gallium, (010)-cut slab, with a thickness of about 12 Å by DFT-PBE -> WF 4.36 eV
Al3Zn2, (010)-cut slab, parent-cubic {110} orientation, thickness of about 14 Å, with replacement of the outermost aluminum by indium by PBEsol+D3(BJ) -> WF 4.02 eV
NiPtGe2 (0 1 0) (Pmc2_1), 17.9 Å thin film by DFT-PBE -> WF 4.58 eV
Ca2CuO2Cl2 (I4/mmm), (100) surface, 7.7 Å film by DFT-r2SCAN -> WF 5.03 eV
MoW2Nb2S10, Se substitutional on S (Se_S) (site 4 of 5) in a sheet, sublattice concentration 1/20 by DFT (LDA) -> WF 5.99 eV
CoW2B2 (1 0 0) (Immm), 9.5 Å thin film by DFT (LDA) -> WF 5.04 eV
hexagonal close-packed aluminum (10-10), 12.4 Å thin film by DFT-PBEsol -> WF 4.33 eV; vs measured: Al (phase not stated): work function 4.2 eV (mean of literature values)
Cu2Pt (1 0 0) (C2/m), 4.0 Å thin film by DFT-PBEsol -> WF 4.97 eV
AlAuMn2 (1 1 0) (Pmmm), 9.0 Å thin film by DFT-PBEsol -> WF 4.68 eV
Ni2SeS (11-20) (P-6m2), 7.1 Å thin film by DFT (LDA) -> WF 4.96 eV
SnGeTe4, nanosheet by DFT-PBE -> WF 4.94 eV
4Hb-tantalum diselenide (P6_3/mmc), nanosheet, 1-layer slab by r²SCAN+D3(BJ) -> WF 4.73 eV
Nb2TaCN2 (0 0 1) (Immm), 14.0 Å thin film by DFT-r2SCAN -> WF 3.25 eV
CuAl2, (101)-cut slab, ~8 Å thick, outermost Cu replaced by Rh by DFT-PBEsol -> WF 4.72 eV
CsCl-type rhodium aluminide (1 1 0), 10.6 Å thin film by optB88-vdW -> WF 5.07 eV
ReSTe (R3m), nanosheet, 2-layer by r²SCAN+rVV10+SOC (remark: doubtful) -> WF 4.79 eV